Simulation summary

(100)-oriented RuDyAsO surface [P4/nmm, #129], 4.0 Å thick by PBEsol+SOC -> net magnetization 1.23 μB/atom
(0001)-oriented rhombohedral neodymium oxyfluoride surface, 6.5 Å thick by r2SCAN+SOC -> net magnetization 1.00 μB/atom
VZn2O4 [Fd-3m, #227] by DFT (PBEsol) -> net magnetization 0.14 μB/atom
Ni3Co4 [Immm, #71] by vdW-DF-cx -> net magnetization 1.21 μB/atom
CaMnFeGe2 [I-4m2], (100) surface, 3.9 Å film by DFT (PBEsol) -> net magnetization 0.95 μB/atom
VO [P4/nmm], (001) surface, 8.9 Å film by PBEsol+U -> net magnetization 1.00 μB/atom
IrCo3Ni [R3m], (11-20) surface, 5.1 Å film by DFT (PBEsol) -> net magnetization 1.25 μB/atom
(100)-oriented CoLaSb2 surface [P4/nmm, #129], 6.5 Å thick by WC -> net magnetization 0.34 μB/atom
(100)-oriented Ga5Mn2Ti surface [I4/mmm, #139], 3.8 Å thick by HSE06 hybrid DFT -> net magnetization 1.16 μB/atom
(110)-oriented NiCrN2 surface [I-42d, #122], 4.5 Å thick by DFT (PBEsol) -> net magnetization 0.11 μB/atom
Ni5Pt6Mo, (001) film, ~11 Å slab cut parallel to {110} of the tetragonal parent structure, with Co occupying the outermost Ni sites by optPBE-vdW -> net magnetization 0.41 μB/atom
Cs2AuMnBr6 [I4/mmm] by DFT (PBEsol) -> net magnetization 0.40 μB/atom
MnYGe, (001) film, thickness: approx. 14 Å, indexing: ordered cell, substitution: Ga for outermost Y by HSE06 hybrid DFT -> net magnetization 1.25 μB/atom
(100)-oriented Cu2PtCo surface [I4/mmm, #139], 5.5 Å thick by DFT (PBEsol) -> net magnetization 0.54 μB/atom
CoRh8 [I4/mmm, #139] by r2SCAN+rVV10 (remark: not the ground state; doubtful) -> net magnetization 0.28 μB/atom
V2TiSe6 [C2/m, #12] by HISS (remark: doubtful: the cells may be in different spin or electronic states, so their differences needn't come from the stated change) -> net magnetization 0.29 μB/atom
Sc3Ir2Co [Cmmm], (010) surface, 6.7 Å film by r2SCAN meta-GGA (remark: doubtful) -> net magnetization 0.14 μB/atom
Ni5Fe3 [Cmmm, #65] by mTASK -> net magnetization 1.63 μB/atom
(10-10)-oriented TiLiRb2Cl6 surface [P-3m1, #164], 6.0 Å thick by SOGGA -> net magnetization 0.10 μB/atom
Ni2V2O7 (nickel pyrovanadate) [C2/m, #12] by PBEsol+U -> net magnetization 0.36 μB/atom
(010)-oriented VMgO3 surface [Cmcm, #63], 15.2 Å thick by HSE06 hybrid DFT -> net magnetization 0.20 μB/atom
Mn3NbTiHf [I4/mmm, #139] by rVV10 -> net magnetization 0.21 μB/atom
(0001)-oriented MnBa3N3 surface [P63/m, #176], 5.4 Å thick by r2SCAN+SOC -> net magnetization 0.14 μB/atom
(100)-oriented VAgSrTe3 surface [P21/m, #11], 7.6 Å thick by r2SCAN+rVV10 -> net magnetization 0.33 μB/atom